r2SCAN+U run on calcium molybdenum fluoride (CaMoF₆) in No. 12 finished: electron density of states mass = 7.0 m_e, effective density of conduction states at 300 K = 4.6e+20 per cm³, distance to the next conduction band of its spin = 1.07 eV, hole density of states mass = 40 m_e, effective density of valence states at 300 K = 6.3e+21 per cm³, distance to the next valence band of its spin = 0.00 eV
r2SCAN+rVV10 run on C9H10ClNO2 in P-1 finished: electron density of states mass = 7.6 m_e, effective density of conduction states at 300 K = 5.3e+20 per cm³, distance to the next conduction band = 0.23 eV, hole mass = 11 m_e, hole density of states mass = 8.2 m_e, effective density of valence states at 300 K = 5.9e+20 per cm³
r2SCAN+rVV10 run on cesium lanthanum protactinium sulfide (Cs₂La₂PaS₆) in No. 12 finished: electron density of states mass = 1.5 m_e, effective density of conduction states at 300 K = 4.7e+19 per cm³, distance to the next conduction band of its spin = 0.00 eV, distance to the conduction bottom of the other spin = 0.07 eV, hole density of states mass = 10 m_e, effective density of valence states at 300 K = 8.3e+20 per cm³
r2SCAN+rVV10 run on LiAgPo in F-43m finished: electron density of states mass = 0.022 m_e, effective density of conduction states at 300 K = 8.2e+16 per cm³, distance to the next conduction band = 3.58 eV, hole mass = 0.42 m_e, hole density of states mass = 1.3 m_e, effective density of valence states at 300 K = 3.7e+19 per cm³
r2SCAN run on As₂BaCa₂O₈ in No. 148 finished: electron density of states mass = 0.46 m_e, effective density of conduction states at 300 K = 7.8e+18 per cm³, distance to the next conduction band = 1.22 eV, hole mass = 7.8 m_e, hole density of states mass = 13 m_e, effective density of valence states at 300 K = 1.2e+21 per cm³
r2SCAN+rVV10 run on CaCl2 in Pbcn finished: electron density of states mass = 1.7 m_e, effective density of conduction states at 300 K = 5.4e+19 per cm³, distance to the next conduction band = 0.00 eV, hole mass = 3.7 m_e, hole density of states mass = 4.7 m_e, effective density of valence states at 300 K = 2.5e+20 per cm³
r2SCAN+rVV10 run on C14H15Cl2HgN3 in P-1 finished: electron density of states mass = 8.2 m_e, effective density of conduction states at 300 K = 5.9e+20 per cm³, distance to the next conduction band = 0.07 eV, hole mass = 4.9 m_e, hole density of states mass = 4.9 m_e, effective density of valence states at 300 K = 2.8e+20 per cm³
r2SCAN run on barium lanthanum gallium oxide (BaLaGaO₄) in No. 19 finished: electron density of states mass = 0.97 m_e, effective density of conduction states at 300 K = 2.4e+19 per cm³, distance to the next conduction band = 0.01 eV, hole mass = 3.4 m_e, hole density of states mass = 5.0 m_e, effective density of valence states at 300 K = 2.8e+20 per cm³
r2SCAN run on Ca₂Ga₂GeO₇ in No. 4 finished: electron density of states mass = 0.41 m_e, effective density of conduction states at 300 K = 6.5e+18 per cm³, distance to the next conduction band = 2.21 eV, hole mass = 6.8 m_e, hole density of states mass = 5.9 m_e, effective density of valence states at 300 K = 3.6e+20 per cm³
r2SCAN+rVV10 run on As₂MnSe₄ in No. 12 finished: electron density of states mass = 0.52 m_e, effective density of conduction states at 300 K = 9.4e+18 per cm³, distance to the next conduction band of its spin = 0.03 eV, hole mass = 1.1 m_e, hole density of states mass = 3.0 m_e, effective density of valence states at 300 K = 1.3e+20 per cm³
r2SCAN+rVV10 run on C10H12MnN6O2Se2 in P21/c finished: electron density of states mass = 8.1 m_e, effective density of conduction states at 300 K = 5.8e+20 per cm³, distance to the next conduction band of its spin = 0.00 eV, hole density of states mass = 17 m_e, effective density of valence states at 300 K = 1.8e+21 per cm³, distance to the next valence band of its spin = 0.15 eV
r2SCAN+rVV10 run on TiF₄ (titanium tetrafluoride) in No. 15 finished: electron density of states mass = 36 m_e, effective density of conduction states at 300 K = 5.4e+21 per cm³, distance to the next conduction band = 0.00 eV, hole mass = 4.9 m_e, hole density of states mass = 8.3 m_e, effective density of valence states at 300 K = 6e+20 per cm³
r2SCAN+rVV10 run on C₈H₈O₂S₂ in No. 2 finished: electron density of states mass = 5.3 m_e, effective density of conduction states at 300 K = 3.1e+20 per cm³, distance to the next conduction band = 2.73 eV, hole mass = 5.6 m_e, hole density of states mass = 7.9 m_e, effective density of valence states at 300 K = 5.6e+20 per cm³
r2SCAN run on Ba₃C₃IrN₃ in No. 176 finished: electron density of states mass = 0.70 m_e, effective density of conduction states at 300 K = 1.5e+19 per cm³, distance to the next conduction band = 0.58 eV, hole mass = 1.7 m_e, hole density of states mass = 4.9 m_e, effective density of valence states at 300 K = 2.8e+20 per cm³
r2SCAN+rVV10 run on lanthanum scandium selenide (La₃ScSe₆) in No. 58 finished: electron density of states mass = 0.50 m_e, effective density of conduction states at 300 K = 8.9e+18 per cm³, distance to the next conduction band = 0.20 eV, hole mass = 0.50 m_e, hole density of states mass = 0.59 m_e, effective density of valence states at 300 K = 1.1e+19 per cm³
r2SCAN+rVV10 run on Ga2PoSe4 in I4/m finished: electron density of states mass = 0.71 m_e, effective density of conduction states at 300 K = 1.5e+19 per cm³, distance to the next conduction band = 0.65 eV, hole mass = 0.82 m_e, hole density of states mass = 1.3 m_e, effective density of valence states at 300 K = 3.6e+19 per cm³
r2SCAN run on LiNaO₆P₂ in No. 15 finished: electron density of states mass = 0.55 m_e, effective density of conduction states at 300 K = 1e+19 per cm³, distance to the next conduction band = 1.58 eV, hole mass = 6.9 m_e, hole density of states mass = 6.4 m_e, effective density of valence states at 300 K = 4.1e+20 per cm³
r2SCAN+rVV10 run on CsPSe₄Sr in No. 11 finished: electron density of states mass = 0.67 m_e, effective density of conduction states at 300 K = 1.4e+19 per cm³, distance to the next conduction band = 0.43 eV, hole mass = 1.2 m_e, hole density of states mass = 3.6 m_e, effective density of valence states at 300 K = 1.7e+20 per cm³
r2SCAN+rVV10 run on C₁₂H₁₂Br₃N₂Sb in No. 2 finished: electron density of states mass = 2.3 m_e, effective density of conduction states at 300 K = 8.7e+19 per cm³, distance to the next conduction band = 0.05 eV, hole mass = 6.3 m_e, hole density of states mass = 5.4 m_e, effective density of valence states at 300 K = 3.1e+20 per cm³
r2SCAN+rVV10 run on francium magnesium bromide (FrMgBr₃) in No. 194 finished: electron density of states mass = 0.29 m_e, effective density of conduction states at 300 K = 3.8e+18 per cm³, distance to the next conduction band = 1.10 eV, hole mass = 1.8 m_e, hole density of states mass = 1.6 m_e, effective density of valence states at 300 K = 5.1e+19 per cm³
r2SCAN run on SrHo2CuO5 in Pnma finished: electron density of states mass = 12 m_e, effective density of conduction states at 300 K = 1.1e+21 per cm³, distance to the next conduction band of its spin = 0.00 eV, hole mass = 14 m_e, hole density of states mass = 14 m_e, effective density of valence states at 300 K = 1.3e+21 per cm³
r2SCAN+rVV10 run on C₁₆H₂₄CoN₂O₁₄S₂ in No. 2 finished: electron density of states mass = 5.4 m_e, effective density of conduction states at 300 K = 3.2e+20 per cm³, distance to the next conduction band of its spin = 0.23 eV, distance to the conduction bottom of the other spin = 0.00 eV, hole density of states mass = 15 m_e, effective density of valence states at 300 K = 1.4e+21 per cm³
r2SCAN+rVV10 run on Ca2AsCl in C2/c finished: electron density of states mass = 1.1 m_e, effective density of conduction states at 300 K = 2.9e+19 per cm³, distance to the next conduction band = 0.00 eV, hole mass = 0.85 m_e, hole density of states mass = 0.94 m_e, effective density of valence states at 300 K = 2.3e+19 per cm³
r2SCAN run on Li₃SbO₄ (lithium orthoantimonate) in No. 13 finished: electron density of states mass = 0.59 m_e, effective density of conduction states at 300 K = 1.1e+19 per cm³, distance to the next conduction band = 2.10 eV, hole mass = 2.8 m_e, hole density of states mass = 8.2 m_e, effective density of valence states at 300 K = 5.9e+20 per cm³